Computed values

Within r²SCAN+rVV10, the band of the O-H stretch of OH bonded to Si (one mode per cell) at the reacting site before the step O-Ru(C5H5)* + HCOOH → O-Ru(O2CH)* + CpH (earlier: RuCp2 binds at O-H and loses Cp as CpH) on hydroxylated (101) face of α-cristobalite SiO2 with 4.9 OH nm⁻² present as single silanols (1.6 nm² per periodic cell) (remark: not checked against measurements) is found to have an infrared intensity I⊥ (per cell, field perpendicular to the surface plane) of 3.6 km/mol.